Calculated properties

beta-Ga2O3 (space group C2/m), defect pair of the O vacancy and N substituting for O, on O bonded to 3 Ga at 1.91 Å on average and O bonded to 4 Ga at 2.01 Å on average, magnetization 1 μB per cell at charge 0 and 0 μB per cell at charge -1, not the lowest-energy form at charge -1 / r2SCAN (remark: one charge is never the lowest (negative U)) / ΔQ in the one-dimensional configuration coordinate diagram (0/-1) 3.48 amu^½ Å / maximum atomic displacement between charge states 0 and -1 0.32 angstrom
SiH2I2 adsorbed on Si-terminated PtSi(011) (axes b < a < c) with 6.3 I per nm² adsorbed beforehand, 1.58 nm² surface supercell / RPBE//rev-vdW-DF2 (remark: the same calculation in rev-vdW-DF2 missed its lab check on clean surfaces; the surface itself rearranges; it binds differently on the clean surface) / ΔΔE_ads vs. clean surface (positive = weaker binding) 0.05 eV
3C-SiC (space group F-43m), Co on Si's site, net spin 0 μB at charge +1 and 1 μB at charge 0 / r2SCAN (remark: such values missed their lab check) / spectral width of the emission at T = 0 K (e⁻ capture, initial q = +1) 0.36 eV / PL FWHM (0 K, hole capture, initial charge 0) 0.34 eV
F-substituted AlN(0001) (6.0 N per nm² → 3 F each, F/Al_top = 3/4), surface unit cell of 1.00 nm² / HSE06//r²SCAN+rVV10 (remark: a rebuilt layer, which a real surface needn't reach; the polar slab has an unscreened field) / change in vacuum level on surface modification, aligned to the potential in the slab interior 0.06 eV
α-cristobalite SiO2(101) with a surface NH2 density of 4.9 nm⁻², band of the rock of NH2 bonded to Si (mixed with the motion of the slab's own bonds; 7 modes per cell) at the reacting site before the step N-H* + HfCl4 → N-HfCl3* + HCl, 1.6 nm² supercell / r²SCAN+rVV10 (remark: one of several forms of this termination) / assigned motion's contribution to the vibrational band 75 %
Cu2O (space group Pn-3m), Mg substituting for Cu, μ_tot(q = 0) = 1 μB, μ_tot(q = -1) = 0 μB, q = -1 in a metastable atomic configuration / DD-r²SCAN (remark: it has rearranged away from the named sites) / ΔQ in the one-dimensional configuration coordinate diagram (0/-1) 1.73 amu^½ Å / maximum atomic displacement between charge states 0 and -1 0.08 angstrom
*CH3C(CH)N → *CH2C(CH)N + *H on the Co/Si-terminated CoSi2(110) facet / r²SCAN+rVV10//rev-vdW-DF2 (remark: the same calculation in rev-vdW-DF2 missed its lab check) / activation energy from the adsorbed reactant 1.01 eV
a-In–Ga–Zn–O with cation ratio In:Ga:Zn = 1:2:1, In atom (with a share of the trapped electrons; neighbours O at 2.14, 2.20, 2.25, 2.26 and 2.27 Å; nearest metal Ga at 2.81 Å; 2.0 Å from the defect) at an O vacancy with one H 3.9 Å away (charge -1; as H on metal; the missing O was bonded to 1 In, 2 Ga and 1 Zn; the metals nearest to the vacant site are Ga at 1.8 Å, In at 2.0 Å, In at 2.2 Å, Zn at 2.5 Å and In at 3.2 Å) / r²SCAN ΔSCF (remark: not checked against measurements; a learned potential made the glass; the structure isn't a minimum in HSE06; metals trap two of the electrons, and in HSE06 such forms are almost never as stable as charge +1; without the cell's charged background, about 0.2 eV higher per unit of positive charge) / In 3d core-level shift (CLS) from the mean In binding energy in the pristine film -0.48 eV
F/Si(110) at a coverage of one F on every top-layer Si atom, etch step F2(g) → F (on the site's own Si and its neighbour Si) + F (on the site's own Si), with the surface's Si-Si parted (the first reaction of F2 near the Si-Si back bond of (*Si)(*SiF)SiF2; once the site has reacted with 1 F2), 1.25 nm² supercell / r²SCAN+rVV10 (remark: so low a frequency is only rough) / lower limit of the transition-state imaginary vibrational frequency 160 cm⁻¹
hafnon (HfSiO4), Si-on-Hf antisite defect, μ_tot(q = +2) = 2 μB, μ_tot(q = +1) = 1 μB / r2SCAN (remark: the same atoms are lower as another defect; one charge would lose its carrier to a band; from an extrapolated curve; such values missed their lab check) / Franck–Condon relaxation energy in charge state +2 after a vertical transition from charge state +1 0.44 eV / Huang–Rhys factor on the q = +2 potential energy surface, starting from the q = +1 structure 12
Ti in place of Sc at the Al3Sc(111)/2L graphene coincidence interface, solute density one per 0.87 nm², 3:16 coincidence cell, 30° rotation, graphene strained by 1.8% and 1.8% / RPBE+D4 (remark: the same calculation in r2SCAN missed its lab check; an idealized interface, with no sites tried inside the graphene) / Rice-Wang change in cleavage work per impurity atom (negative when embrittling), impurity left on the Al3Sc side of the cleaved interface 0.01 eV
F out-diffusion at the Mo(100) surface, F_sub → F_ads between lowest-energy sites, starting depth ≤ 2.15 Å, weakest-bound of 8 adatoms per cell (10.1 nm⁻²), the rest coadsorbed / BEEF-vdW + harmonic transition-state theory on rescaled rev-vdW-DF2 geometries and vibrations (remark: not checked against measurements; a lower route may have been missed; the saddle leads to a state with another adatom moved; almost no barrier, so only a formal rate) / log₁₀[k(200 °C)/s⁻¹] 12.9 / log₁₀[k(300 °C)/s⁻¹] 12.9 / log₁₀[k(400 °C)/s⁻¹] 12.9
pristine W(110), surface W atom (bonded to H and 10 W, and to C of the adsorbate; level with the adsorbate-free surface's top heavy atom; one of 2 alike) beside the adsorbed product of the step AlMe2(OiPr) → AlMe(OiPr)* + Me*, surface coverage 0.88 nm⁻² / r²SCAN+rVV10 (remark: the product may have lower forms) / r(W-H) 2.21 angstrom / shortest W-W bond distance 2.68 angstrom / maximum W–W bond length 3.16 angstrom / W–C(ads) bond length 2.42 angstrom
amorphous indium-zinc oxide (1:2 In:Zn), Zn atom (bonded to 5 O; to 4 O without the defect; 3.57 Å from the defect) at an O vacancy (charge 0; the missing O was bonded to 1 In and 2 Zn; nearest metals Zn at 1.6 Å, Zn at 1.6 Å, In at 1.9 Å, Zn at 3.3 Å and Zn at 3.4 Å) / r2SCAN (remark: not checked against measurements; a learned potential made the glass; with the core hole its sign may differ) / Zn 1s BE shift (initial state only) vs. mean Zn BE of the defect-free film -0.02 eV / Zn 1s binding energy shift in the initial-state approximation, relative to the same atom without the defect -0.01 eV
a bilayer of BiTeBr (Te-Bi-Br from the bottom) on BiTeBr (Br-Bi-Te from the bottom) in AcB CaB stacking, sites lettered from the bottom, anions in capitals / optB86b-vdW (remark: not checked against measurements) / potential step (top vacuum minus bottom vacuum) -44.4 mV / interlayer shear phonon frequency with the layers treated as rigid 14.0 cm⁻¹ / LB mode frequency (rigid-layer approximation) 23.4 cm⁻¹ / V_top − V_bottom (mean electrostatic potential at each layer's atoms) -45.2 mV
initially bare α-Al2O3(0001), then modified (added HCl: 0.7 per nm²), recoil ejection of Cl from the surface, kick along the outward normal to the Cl atom, which has 1 Cl-Al bond to the surface and is outermost, 1.37 nm² cell at 0 K, one trajectory after a recoil of 6.718 eV / r²SCAN molecular dynamics / ΔE_pot at 8.79 fs 0.96 eV / ΔE_pot at 19.29 fs 2.27 eV / ΔE_pot at 29.79 fs 3.23 eV / ΔE_pot at 41.79 fs 3.95 eV / ΔE_pot at 55.29 fs 4.42 eV
amorphous gallium-zinc oxide (5:1 Ga:Zn), O atom (bonded to 3 Ga; 2.85 Å from the defect) at an O vacancy (charge 0; the missing O was bonded to 3 Ga; nearest metals Ga at 1.4 Å, Ga at 1.6 Å, Ga at 2.0 Å, Ga at 2.8 Å and Zn at 3.1 Å) / r2SCAN (remark: such values missed their lab check; a learned potential made the glass) / C_Q (e²qQ/h) of ¹⁷O 3.78 MHz / η (EFG) 0.46
pristine Cu(111), surface Cu atom (bonded to 9 Cu, and to O of the adsorbate; 0.1 Å above the adsorbate-free surface's top heavy atom) beside intact adsorbed 2,2,6,6-tetramethyl-3,5-heptanedione (enol), surface coverage 0.67 nm⁻² / r²SCAN on r²SCAN+rVV10 geometries / ground-state Bader charge of Cu 0.12 e / q_Bader(Cu) with the core hole (hole charge included) 0.61 e
CH3CH2I* → CH3CHI* + H* on Ru(0001) precovered with 2.0 CH2CHCHCH2/nm², 1.02 nm² surface supercell / harmonic transition-state theory on r²SCAN+rVV10//rev-vdW-DF2 (remark: the same calculation in rev-vdW-DF2 missed its lab check on clean surfaces' barriers; only an estimate, as no saddle converged; further bonds break past the saddle) / base-10 logarithm of the forward reaction rate constant in s⁻¹ at 200 °C -0.7 / base-10 logarithm of the forward reaction rate constant in s⁻¹ at 300 °C 1.7 / base-10 logarithm of the forward reaction rate constant in s⁻¹ at 400 °C 3.4
HfZrO4 (space group Pc), defect pair of Ti substituting for Hf and Mg substituting for Hf, ordered alloy, ground-state structure in each charge state / r2SCAN (remark: its two charges lie on unlike sites or axes; not checked against measurements) / (0/2-) CTL above the VBM 0.31 eV / pressure coefficient of ε(0/-2) − E_V 4 meV/GPa / pressure dependence of the (0/-2) level depth below E_C, d(E_C − E_T)/dP 9 meV/GPa
Ge(111), with one Br on each top Ge atom, etch step (*Ge)2GeBr2 + HCl(g) → (*Ge)GeBr2Cl + *GeH (HCl breaking the Ge-Ge back bond; once the site has reacted with 1 Br2), 1.25 nm² cell / HSE06-D3(BJ)//r²SCAN+rVV10 (remark: r2SCAN+rVV10 missed its lab check on barriers; a barrierless path may exist; a higher saddle may lie on the way; an adsorbed atom starts beneath the surface; includes the strain of a crowded layer; other bonds change too; the path was followed in a higher electronic state; the saddle covers only a later part of the step) / forward activation energy, relative to the initial state (IS) 1.08 eV / transition-state energy relative to the separated reactants -0.56 eV
low-density amorphous InGaZnO4 (4.75 g/cm³), Zn atom (neighbours O at 1.96, 1.96 and 2.15 Å; H at 1.73 Å; nearest metal Zn at 2.63 Å; 1.73 Å from the defect) at an O vacancy with one H 4.3 Å away (charge +1; as H on metal; the missing O was bonded to 2 In and 1 Ga; the metals nearest to the vacant site are Ga at 1.9 Å, In at 2.4 Å, In at 2.9 Å, Zn at 3.3 Å and Zn at 4.0 Å) / HSE06 on r²SCAN geometries (remark: such values missed their lab check; a learned potential made the glass) / QCC C_Q for Zn-67 21.0 MHz / η (EFG) 0.75
gaseous GeMeBr2, name: dibromo(methyl)germanium / binary-encounter-Bethe (BEB) theory on G0W0 levels//ωB97X-D3(BJ) (remark: not checked against measurements) / total electron-impact ionization cross section at 70 eV 15.4 Å² / total electron-impact ionization cross section at 100 eV 14.4 Å² / total electron-impact ionization cross section at 200 eV 10.7 Å² / total electron-impact ionization cross section at 500 eV 5.94 Å² / total electron-impact ionization cross section at 1000 eV 3.52 Å²
bixbyite In2O3, defect pair of Ga substituting for In and Ga substituting for In, charge +1, spin 1/2, on the In site with 6 O at a mean 2.18 Å and the In site with 6 O at a mean 2.19 Å, about C1 symmetry, nucleus: In with 6 O at 2.13 to 2.27 Å, 4.78 Å from the atom with the most spin / HSE06 (remark: the isotropic part lacks core polarization) / smallest-magnitude principal value of the ¹¹⁵In hyperfine tensor -32.6 MHz / A(¹¹⁵In) principal value (second largest in magnitude) -37.0 MHz / A(¹¹⁵In) principal value (largest in magnitude) -37.2 MHz
zinc-blende CdTe (space group F-43m), P on Te's site next to interstitial H, charge 0, C3v symmetry / PBEsol at r²SCAN's lattice (remark: the structure may be metastable in r2SCAN) / H-P bond distance at the defect in the 64-site cell with one k-point 1.446 angstrom
hydroxylated monoclinic HfO2(-111), with 2.3 terminal OH and 2.3 bridging OH per nm², reaction O-TiCl3* + H2O → O-TiCl2(OH)* + HCl (co-reactant's ligand exchange; following O-H* + TiCl4 → O-TiCl3* + HCl; the grafted Ti is bonded to two O of the surface), 1.31 nm² surface cell / r²SCAN+rVV10 / theoretical energy gap of the unreacted thin slab including surface states 3.40 eV / theoretical gap between the highest occupied and lowest unoccupied levels of the reacted thin slab (surface states included, any gaseous product removed) 3.96 eV
parallel bilayer CdCl2 with AbC BcA stacking, site letters run upward through the stack, cations lowercase and anions uppercase / HSE06 on r²SCAN+rVV10 geometries (remark: not checked against measurements) / theoretical E_gap 5.22 eV
monoclinic ZrO2 (space group P21/c), Ga on Zr's site next to Nb on Zr's site, charge 0, atom: Nb with 7 O at 1.93 to 2.33 Å, part of the defect / HSE06 ΔSCF on r²SCAN geometries (remark: such values missed their lab check, which had only other elements) / Nb 3d core-level binding energy shift relative to substitutional Nb on the Zr site in charge state +1 -0.41 eV
pristine Au(111), ordered monolayer of the phosphonic acid C10H6F17O3P (R-PO(OH)2 → RPO3* + H2, R = 1H,1H,2H,2H-perfluorodecyl), 1-molecule cell, 2.29 molecules/nm² / rev-vdW-DF2 (remark: this kind of calculation missed its lab check; such changes were mostly too negative; without the herringbone reconstruction) / work function change upon coating 1.62 eV
Al(CH3CH(CH2)CH3)2Cl* decomposition to Al(CH3CH(CH2)CH3)Cl* and CH3CH(CH2)CH3* on the Al-terminated (100) surface of NiAl / rev-vdW-DF2 (remark: this method missed its lab check) / activation energy from the adsorbed reactant 0.36 eV / apparent activation energy relative to the gas-phase reactant -1.90 eV
breakdown of Al(CH3)2 already adsorbed on rhodium (100) into Al(CH3)* and CH3* / rev-vdW-DF2 (remark: this method puts whole depositions too far uphill) / reaction energy for separately adsorbed reactants and products -0.72 eV
undercoordinated As with two Ga neighbours and one As neighbour near the Al2O3/GaAs(001) interface with an As-terminated GaAs, 1.6 Å into the GaAs from interface 2, the lower As-terminated (001) face of GaAs against Al2O3, total charge 0, reaction: As• + NH3 → As-NH2 + H / HISS (remark: one path at one site in one model; the released atom ends up bonded, not free; an end point may not be fully relaxed; more than one step, with one saddle converged; not checked against measurements) / E_TS − E_FS 1.25 eV